Formula	Space group	Case	Functional	Remark	E_form [eV atom⁻¹]
TaNb2P3	C2	-	PBE	-	-1.02
monoclinic Bi3SbTe6	Cm	-	PBE+D3(BJ)	-	-0.20
NbSSe	R3m	-	PBE+D3(BJ)	-	-1.01
orthorhombic GeS	Pnma	2D form, 1 layer	optB88-vdW	-	-0.34
WMoTe4	Pmma	sheet, 1 layer	r2SCAN	doubtful: it includes the strain energy of another functional's geometry	-0.17
Al3Ag	Pm-3m	-	MACE-MPA-0 (machine-learned potential)	-	0.04
monoclinic SnBiSbTe4	C2/m	2D form, 1 layer	r2SCAN+rVV10	-	-0.18
trigonal AlGaTeSe	P3m1	-	PET-OMat-S+D3(BJ) (machine-learned potential)	-	-0.43